NiO2F (C222_1)
functional: r2SCAN+rVV10
mean density of states in a window of roughly ±0.4 eV centred on E_F: 0.474 states/eV per atom

ScZr2Al (P4/mmm)
functional: WC
remark: doubtful: it includes the strain energy of another functional's geometry
formation energy per atom: -0.3 eV per atom

VMnAl2 (P4/mmm), Re substituting for Mn, 1 in 8
functional: PBEsol+DMFT
maximum long-time d-shell magnetic moment in the paramagnetic phase: 2.594 Bohr magnetons
largest equal-time local magnetic moment of any d shell: 2.960 Bohr magnetons

SrMgAl4 (P6/mmm)
functional: DFT-PBEsol
mean density of states in a window of roughly ±0.2 eV centred on E_F: 0.506 states/eV per atom
arithmetic mean of the Voigt and Reuss shear moduli: 23.99 GPa
aggregate Young's modulus Y (VRH): 61.34 GPa
c11: 89.84 GPa
c12: 40.56 GPa
c13: 23.72 GPa

ZrNi2Si2 (P4/nmm)
functional: WC
mean density of states in a window of roughly ±0.2 eV centred on E_F: 0.451 states/eV per atom

rock-salt HfC, Rh at the Hf position (Rh_Hf), site fraction 1/16
functional: DFT-PBEsol
mean density of states in a window of roughly ±0.4 eV centred on E_F: 0.235 states/eV per atom

Hf2Pt3S7Se3, neutral Se vacancy (site 1 of 3) in a sheet, 30-atom cell
functional: hybrid DFT (HSE06)
remark: doubtful
valence band maximum below the vacuum level: 5.8 eV

tetragonal perovskite SrHfO3, Rh at the Sr position (Rh_Sr), site fraction 1/6
functional: vdW-DF-C09
M_tot per cell: 3 Bohr magnetons
highest spin moment of any atom: 2.234 Bohr magnetons

InGa2P3 (C2), (100) surface, 5.9 Å film
functional: r2SCAN+D3(BJ)-ATM+SOC
valence band maximum below the vacuum level: 5.4 eV

PtSSe (P-3m1), sheet, layer count 1
functional: BEEF-vdW
remark: doubtful
electron affinity (EA): 5.2 eV

orthorhombic WP2, Sr at the W position (Sr_W), site fraction 1/12
functional: HISS
mean density of states in a window of roughly ±0.4 eV centred on E_F: 0.152 states/eV per atom

IrGe4 (P3121), Zr substituting for Ir, 1 in 6
functional: hybrid DFT (HSE06)
mean density of states in a window of roughly ±0.4 eV centred on E_F: 0.247 states/eV per atom

InTe-II
functional: PBEsol+D3(BJ)
mean density of states in a window of roughly ±0.4 eV centred on E_F: 0.454 states/eV per atom

Cu5AgSn2Sb2 (Pm)
functional: PET-OMat-S (machine-learned potential)
arithmetic mean of the Voigt and Reuss shear moduli: 16.06 GPa
aggregate Young's modulus Y (VRH): 45.16 GPa
ω_max(Γ) of the simulation cell: 174.3 cm⁻¹
excess enthalpy over a mechanical mixture of P21/m Ag3SnSb and P21/m Cu3SnSb: 14.94 meV per atom
Poisson's ratio ν_H in the Hill approximation: 0.406
polycrystalline longitudinal sound velocity: 3.499 km s⁻¹

Pb3SnSe2Te2 (Cm)
functional: DFT-PBEsol
calculated minimum direct band gap: 0.205 eV

CaZnAl, (100) film, about 9 Å thick (on the ordered crystal's own axes)
functional: BEEF-vdW
mean density of states in a window of roughly ±0.2 eV centred on E_F: 0.642 states/eV per atom